{"formula": "Al2LaO6Y", "sg": "#155", "case": "neutral La_{Y}, 40-atom cell, from the pure elements", "xc": "optB88-vdW", "remark": "doubtful: it includes the strain energy of another functional's geometry", "formation enthalpy [eV]": 0.31}
{"formula": "ZnGeNAs", "sg": "P3m1", "case": "neutral N vacancy, 36-atom cell, from the pure elements", "xc": "SevenNet-0 (machine-learned potential)", "formation enthalpy [eV]": -0.09}
{"formula": "AlAsGa5Sb5", "sg": "#25", "case": "neutral Ga_{i}, 24-atom cell, from the pure elements", "xc": "PET-MAD-S 1.6 (machine-learned potential)", "formation enthalpy [eV]": 1.82}
{"formula": "Ga2In2Se3Te", "sg": "#156", "case": "neutral Te_{Se} (site 3 of 3), 32-atom cell, from the pure elements", "xc": "PBE+rVV10L", "remark": "doubtful: it includes the strain energy of another functional's geometry", "formation enthalpy [eV]": 0.45}
{"formula": "pyrite-type AuSb2", "case": "neutral V_{Sb}, 24-atom cell, Au-rich", "xc": "GGA-PBEsol", "remark": "doubtful: it includes the strain energy of another functional's geometry", "formation enthalpy [eV]": 2.00}
{"formula": "orthorhombic B2Ru", "case": "neutral B_{i}, 24-atom cell, Ru-rich", "xc": "LDA", "remark": "doubtful: it includes the strain energy of another functional's geometry", "formation enthalpy [eV]": 2.94}
{"formula": "CdHgSeTe", "sg": "#25", "case": "neutral Te_{Hg}, 32-atom cell, from the pure elements", "xc": "GGA-PBEsol", "formation enthalpy [eV]": 1.95}
{"formula": "Ni3Sn", "sg": "#59", "case": "neutral V_{Ni} (site 2 of 2), 32-atom cell, Sn-rich", "xc": "AM05", "remark": "doubtful: it includes the strain energy of another functional's geometry", "formation enthalpy [eV]": 0.58}
{"formula": "ordered Al0.5Ga0.5P", "sg": "#115", "case": "neutral P_{Al} (site 1 of 2), 24-atom cell, from the pure elements", "xc": "GGA-PBE", "formation enthalpy [eV]": 2.95}
{"formula": "As4In5N", "sg": "#8", "case": "neutral V_{As} (site 4 of 4), 30-atom cell, from the pure elements", "xc": "GGA-PBE", "formation enthalpy [eV]": 1.91}
{"formula": "MgZnTe2", "sg": "P3m1", "case": "neutral Zn vacancy, 36-atom cell, from the pure elements", "xc": "GGA-PBEsol", "formation enthalpy [eV]": 2.58}
{"formula": "MgTe3Zn2", "sg": "#25", "case": "neutral V_{Mg}, 24-atom cell, from the pure elements", "xc": "PBE+D3(BJ)", "remark": "doubtful: it includes the strain energy of another functional's geometry", "formation enthalpy [eV]": 3.28}